Within DFT (PBEsol), orthorhombic ordered Rb0.5Li0.5Br in Immm, #71 is found to have a B_0 of 17 GPa.
Within r2SCAN+rVV10, a neutral silicon vacancy defect (site 6 of 6) in monoclinic Sn2Ge2Si3 in Cm, #8 (calculated in a cell of 42 atoms) is found to have a calculated energy gap between occupied and unoccupied states of 0.000 eV.
Within DFT (r2SCAN), Ti substituting for Ag in AgBC4N4 in P-43m (1 in 4) is found to have a lattice constant a of 5.687 angstrom, an average of the 4 shortest interatomic distances from the doping site of 2.039 angstrom and a lattice volume change on a per-atom basis of -2.918 %.
Within rVV10, an isolated sheet of monoclinic KOsOCl4 in C2/m, #12 (1 monolayer) (remark: doubtful) is found to have a DOS within ~0.2 eV of E_F of 0.711 states/eV per atom, a degree of spin polarisation around E_F of -47.01 % and a maximum site-projected spin moment of 0.216 μB.
Within r2SCAN+rVV10, a sheet of Mn2GeBr6 in C2/m (1 layer) is found to have an energy of cleavage of 0.20 J/m2.
A magnesium atom occupying a tantalum lattice site in trirutile NiTa2O6 (site fraction 1/8) was studied in B3LYP, where its calculated largest gap near E_F equals 1.900 eV, its calculated energy gap between occupied and unoccupied states equals 1.900 eV, its total magnetic moment per cell equals 5 μB and its maximum site-projected spin moment equals 1.714 μB.
Within hybrid DFT (HSE06), Tl4InI5 in Immm is found to have a lattice constant a of 5.017 angstrom, a cell length b of 7.094 angstrom, a lattice parameter c of 25.08 angstrom, a mass per unit volume of 5.830 g/cm³, a mean nearest-neighbour (NN) spacing of 3.540 angstrom and a closest atom–atom distance of 3.526 angstrom.
Within rev-vdW-DF2, an isolated sheet of monoclinic MgSn3O4 in C2/m, #12 (2L) is found to have an ionisation energy of 4.80 eV.
The (001) surface of monoclinic SbVO4 in P21/c, #14 (5.2-Å-thick slab) was studied in WC (remark: not the ground state; doubtful: it includes the strain energy of another functional's geometry), where its surface formation energy equals -0.04 J/m2.
Within AM05, the (010) surface of orthorhombic Sr3Cu2Ge3 in Cmcm, #63 (11.4-Å-thick slab) is found to have a DOS within ~0.2 eV of E_F of 0.717 states/eV per atom.
Within DFT (LDA), the (110) surface of Ba2Zn in I4/mmm (8.6 Å film) is found to have a DOS within ~0.2 eV of E_F of 1.041 states/eV per atom.
Within r2SCAN+D3(BJ)-ATM, a germanium atom occupying a palladium lattice site in kotulskite (PdTe) (site fraction 1/16) (remark: doubtful) is found to have a substitution energy E_sub of 1.31 eV.
A neutral tellurium vacancy defect (site 1 of 2) in orthorhombic ordered Cd0.5Hg0.5Se0.25Te0.75 in Pmm2, #25 (calculated in a cell of 32 atoms) was studied in r2SCAN0, where its calculated largest gap near E_F equals 2.139 eV and its calculated energy gap between occupied and unoccupied states equals 2.139 eV.
Within DFT (PBEsol), the (11-20) surface of rhombohedral LaPt4CuGa2 in R-3m, #166 (10.6-Å-thick slab) is found to have an E_vac − E_F of 4.54 eV.
The (110) surface of tetragonal TaRuAu in I4mm, #107 (4.7-Å-thick slab) was studied in LAK, where its E_vac − E_F equals 4.75 eV.
A neutral Te vacancy (site 2 of 3) in Ti5Te8 in C2/m (26-atom cell, Te-rich) was studied in mBEEF (remark: doubtful: it includes the strain energy of another functional's geometry), where its ΔE_f equals 2.34 eV.
A neutral native antimony interstitial in hexagonal SrPdSb in P63/mmc, #194 (calculated in a cell of 24 atoms) was studied in hybrid DFT (HSE06) (remark: doubtful), where its DOS within ~0.4 eV of E_F equals 0.260 states/eV per atom.
YScSb in P4/nmm was studied in DFT (PBEsol), where its B_0 equals 76 GPa.
Within DFT (LDA), Li substituting for Sc in wolframite-type ScTaO4 in P2/c (1 in 4) is found to have a maximum site-projected spin moment of 0.636 μB.
Within DFT (r2SCAN), the (100) surface of tetragonal MgPt2Ni in I4/mmm, #139 (7.8-Å-thick slab) is found to have an E_vac − E_F of 4.53 eV.
The (010) surface of perovskite BiInO3 in Pna21, #33 (8.4-Å-thick slab) was studied in r2SCAN+D3(BJ), where its surface formation energy equals 1.12 J/m2.
Within MS-PBEl, monoclinic Hf3CoSi3 in C2/m, #12 (remark: doubtful: it includes the strain energy of another functional's geometry) is found to have a formation energy per atom of -0.79 eV/atom.
Within r2SCAN+rVV10, an isolated sheet of MnCoNiSe3 (remark: doubtful) is found to have a DOS within ~0.4 eV of E_F of 0.577 states/eV per atom, a degree of spin polarisation around E_F of 32.36 % and a maximum site-projected spin moment of 3.837 μB.
monoclinic HfTiO in P2/m, #10 was studied in vdW-DF3-opt2, where its DOS within ~0.4 eV of E_F equals 0.366 states/eV per atom.